Computed values

Within r²SCAN+rVV10, H2Te2O3F4 in Fdd2 is found to have a mean Bader basin volume (H) of 1.4 Å³, a mean Bader basin volume (Te) of 16.1 Å³, a mean Bader basin volume (O) of 15.1 Å³ and a mean Bader basin volume (F) of 14.9 Å³. Hf2CuBi3 in P-4m2 was studied in r2SCAN, where its elastic constant (C11) equals 131 GPa, its elastic constant (C12) equals 72.3 GPa, its elastic constant (C13) equals 59.6 GPa, its elastic constant (C33) equals 149 GPa, its elastic constant (C44) equals 36.2 GPa and its elastic constant (C66) equals 76.5 GPa.